DFT results

Calculations on Au2CuMn in I4/mmm with r2SCAN yield a V_zz at the Au nucleus of 3.62 ×10²¹ V/m², an asymmetry parameter η of the Au EFG tensor of 0.06, an absolute value of the nuclear quadrupole coupling constant of gold of 47.9 MHz and a highest-frequency Au NQR line of 24.0 MHz.

Calculations on AuPd8Te2 in C2/m with r2SCAN yield a V_zz at the Au nucleus of -4.11 ×10²¹ V/m², an asymmetry parameter η of the Au EFG tensor of 0.35, an absolute value of the nuclear quadrupole coupling constant of gold of 54.3 MHz and a highest-frequency Au NQR line of 27.7 MHz.

Calculations on HfPdAu in I4mm with r2SCAN yield a V_zz at the Hf nucleus of -0.32 ×10²¹ V/m², an absolute value of the nuclear quadrupole coupling constant of hafnium of 25.8 MHz and a highest-frequency Hf NQR line of 5.53 MHz.

With r2SCAN, we obtain for IrMn3V4 in Pmmm a V_zz at the Ir nucleus of 10.2 ×10²¹ V/m², an asymmetry parameter η of the Ir EFG tensor of 0.49, an absolute value of the nuclear quadrupole coupling constant of iridium of 202 MHz and a highest-frequency Ir NQR line of 105 MHz.

Calculations on Ga4PtMg in Cmcm with r2SCAN yield a V_zz at the Pt nucleus of 9.99 ×10²¹ V/m² and an asymmetry parameter η of the Pt EFG tensor of 0.90.

With r2SCAN, we obtain for ZnPtPdFe in I-4m2 a V_zz at the Pt nucleus of 6.72 ×10²¹ V/m² and an asymmetry parameter η of the Pt EFG tensor of 0.00.

With r2SCAN, we obtain for InAuPd3 in Cmcm a V_zz at the Au nucleus of -13.7 ×10²¹ V/m², an asymmetry parameter η of the Au EFG tensor of 0.29, an absolute value of the nuclear quadrupole coupling constant of gold of 182 MHz and a highest-frequency Au NQR line of 92.1 MHz.

With r2SCAN, we obtain for Pt2TiSc in Pmma a V_zz at the Pt nucleus of 13.4 ×10²¹ V/m² and an asymmetry parameter η of the Pt EFG tensor of 0.82.

With r2SCAN, we obtain for PtV2Ge in P4/mmm a V_zz at the Pt nucleus of -31.3 ×10²¹ V/m² and an asymmetry parameter η of the Pt EFG tensor of 0.00.

With r2SCAN, we obtain for CdNi4Pu in F-43m a V_zz at the Ni nucleus of -3.30 ×10²¹ V/m², an asymmetry parameter η of the Ni EFG tensor of 0.00, an absolute value of the nuclear quadrupole coupling constant of nickel of 12.9 MHz, a highest-frequency Ni NQR line of 6.47 MHz, a V_zz at the Cd nucleus of -1.07 ×10²¹ V/m² and an asymmetry parameter η of the Cd EFG tensor of 0.00.

With r2SCAN+rVV10, we obtain for IrPt3Te8 in C2/m a V_zz at the Ir nucleus of 11.0 ×10²¹ V/m², an asymmetry parameter η of the Ir EFG tensor of 0.19, an absolute value of the nuclear quadrupole coupling constant of iridium of 218 MHz and a highest-frequency Ir NQR line of 109 MHz.

With r2SCAN, we obtain for ZnNiLa4 in P2_1/m a V_zz at the Ni nucleus of 6.33 ×10²¹ V/m², an asymmetry parameter η of the Ni EFG tensor of 0.38, an absolute value of the nuclear quadrupole coupling constant of nickel of 24.8 MHz, a highest-frequency Ni NQR line of 12.7 MHz, a V_zz at the Zn nucleus of 3.16 ×10²¹ V/m² and an asymmetry parameter η of the Zn EFG tensor of 0.33.